Calculated properties

| crystal | case | theory | remark | result |
|---|---|---|---|---|
| first-order saddle point on the gas-phase protolysis pathway from NbCl$_{5}$ + HI to NbCl$_{4}$I + HCl | singlet path | ωB97X-D3(BJ) | - | distance between the Nb and Cl atoms of the bond being broken 2.53 Å; Mayer bond index of the breaking Nb···Cl bond 0.69; distance between the H and I atoms of the bond being broken 1.81 Å; Mayer bond index of the breaking H···I bond 0.55; length of the forming Nb–I bond 2.94 Å; MBO(Nb···I) for the bond being formed 0.66 |
| amorphous In-Zn oxide (In:Zn = 1:1) | In atom (neighbours O at 2.08, 2.12, 2.19, 2.21, 2.37 and 2.61 Å; nearest metal Zn at 2.96 Å; 5.15 Å from the defect) at an O vacancy (charge +1; the missing O was bonded to 3 In and 1 Zn; nearest metals In at 2.1 Å, In at 2.5 Å, Zn at 2.6 Å, In at 2.9 Å and Zn at 3.4 Å) | HSE06 on r2SCAN geometries | not checked against measurements; a learned potential made the glass; it may ionize in a larger cell; this method's Ga and In couplings were 30 to 70% too small in two measured radicals; the isotropic part lacks core polarization; this form is never the stable one in HSE06 | Fermi contact term for ¹¹⁵In 194 MHz; ¹¹⁵In hyperfine coupling tensor principal component (smallest in magnitude) 188 MHz; principal ¹¹⁵In hyperfine coupling constant of intermediate magnitude 189 MHz; A$_{max}$(¹¹⁵In) (hyperfine principal value of largest magnitude) 204 MHz |
| (2×1) Si(100) with one hydrogen atom chemisorbed on each atom of the surface dimers | etch step (*Si)2(*SiH)SiF + HF(g) + H2O(g) → (*Si)(*SiH)SiF2 + *SiH + H2O(g) (HF breaking the Si-Si back bond, with H2O as the proton's relay; biaxially strained by -2%), 1.14 nm² cell | r2SCAN+rVV10 | the saddle covers only a later part of the step | change in outward dipole moment per cell from the initial surface to the transition state 0.21 e Å; Hirshfeld charge on the reacting F atom at the transition state -0.17 e; Hirshfeld charge on the reacting O atom at the transition state -0.10 e |
| the gas-phase dissociative electron attachment e⁻ + YCl3(SMe2) → YCl2(SMe2)⁻ (as loosely held pieces) + Cl | - | ωB97M-V//ωB97X-D3(BJ) | not checked against measurements; a ground state's spin is unsure | thermochemical reaction threshold ΔE(0 K) 4.80 eV |
| the gas-phase ion-pair formation e⁻ + InH3(AsH3) → InH2(AsH3)⁺ + H⁻ + e⁻ | - | PBE0-D3(BJ)//ωB97X-D3(BJ) | not checked against measurements | thermochemical reaction threshold ΔE(0 K) 8.26 eV |
| gaseous SO⁻ | doublet, anion of: sulfur monoxide | ωB97X-D3(BJ) | - | net Hirshfeld charge on the S atom -0.52 e; net Hirshfeld charge on the O atom -0.48 e; integrated spin density on the S atom (Hirshfeld partitioning) 0.60; integrated spin density on the O atom (Hirshfeld partitioning) 0.40 |
| non-crystalline In–Ga–Zn oxide with [In]:[Ga]:[Zn] = 1:3:2 | O atom (bonded to 2 Ga and 1 Zn; 3.04 Å from the defect) at interstitial H (charge -1; as a hydroxyl; nearest metals Ga at 2.4 Å, Zn at 2.6 Å, In at 2.9 Å, Zn at 3.0 Å and Zn at 3.0 Å) | DFT-r2SCAN | such values missed their lab check; a learned potential made the glass; metals trap two of the electrons, and in HSE06 such forms are almost never as stable as charge +1; includes a lasting rearrangement of the glass | nuclear quadrupole coupling constant C_Q of ¹⁷O 4.20 MHz; asymmetry parameter η of the electric field gradient tensor 0.18 |
| oxidation of the Ge–Ge bond in the germanium cluster model GeH$_{2}$F–GeH$_{3}$ by peracetic acid in aqueous solution | 3 further explicit waters, etchant at 1 mol/L, multistep oxidation | LC-ωPBE-D3(BJ)/SMD//B3LYP-D4 | this method missed its lab check; in ωB97M-V/SMD it lies below a neighboring minimum, so is no barrier from that side | relative Gibbs free energy of TS1 (Ge-O bond forming and 2 H transfers, 25 °C, separated reactants set to zero) 54.5 kJ/mol |
| non-crystalline In–Ga–Zn oxide with [In]:[Ga]:[Zn] = 1:2:1 | O atom (bonded to 2 Ga and 1 Zn; 2.40 Å from the defect) at an O vacancy holding one H (charge -1; as H on metal; the missing O was bonded to 1 In and 2 Ga; nearest metals In at 1.6 Å, Ga at 1.7 Å, Ga at 2.0 Å, Zn at 3.4 Å and In at 3.8 Å) | HSE06 on r2SCAN geometries | such values missed their lab check; a learned potential made the glass; metals trap two of the electrons, and in HSE06 such forms are almost never as stable as charge +1 | nuclear quadrupole coupling constant C_Q of ¹⁷O 4.84 MHz |
| reaction 4 IrSi(s) + IrH(PF3)4(g) → Ir3Si(s) + 2 IrP2(s) + 3 SiF4(g) + 1/2 H2(g) | - | RPBE//rev-vdW-DF2 | this method missed its lab check, putting depositions too far uphill | ΔE$_{rxn}$ (electronic) -7.83 eV; free energy change of the reaction at 200 °C, 1 bar of each gas -9.25 eV; free energy change of the reaction at 300 °C, 1 bar of each gas -9.51 eV; free energy change of the reaction at 400 °C, 1 bar of each gas -9.77 eV |
| 4H-SiC(0001), with one OH on each top Si atom, after replacing 3.1 OH per nm² by F | reaction OH(surface) + 1/2 F2(g) → F(surface) + 1/2 O2(g) + 1/2 H2(g), 0.98 nm² cell | RPBE//r2SCAN+rVV10 | r2SCAN+rVV10 missed its lab check on metals; on the hexagonally stacked one of this polytype's two terraces; the starting surface has a lower form | average reaction energy from zero to this coverage -0.69 eV |
| SiN(CH$_{3}$)$_{2}$* dissociation to N(CH$_{3}$)$_{2}$* + Si* on Ni-terminated δ-Ni$_{2}$Si(100) (cell axes ordered b < a < c) | - | harmonic transition-state theory on rev-vdW-DF2 | this method missed its lab check on barriers | decadic logarithm of the forward rate coefficient in s⁻¹ at 200 °C 3.6; decadic logarithm of the forward rate coefficient in s⁻¹ at 300 °C 5.1; decadic logarithm of the forward rate coefficient in s⁻¹ at 400 °C 6.2 |